First-principles data

Compound  System  Method  Remark  ⟨d⟩ of the stretching bonds [angstrom]  Cartesian interatomic force constant along the bond [eV/Å²]  Relative weight of the specified vibration in the band [%]
Q³ α-cristobalite SiO2(101) surface (4.9 SiOH nm⁻²)  band of the O-C stretch of CH bonded to two C and O (mixed with the Si-O stretch of OH bonded to Si; the lower in wavenumber of 2 such; one mode per cell) at the reacting site after the step O-SiMe3* + [AlMe2(OiPr)]2 → O-Al2Me3(OiPr)2* + SiMe4 (earlier: SiMe3(NMe2) binds at O-H and loses NMe2 as HNMe2), cell area 1.6 nm²  r2SCAN+rVV10  the product may have lower forms  1.451  15.0  30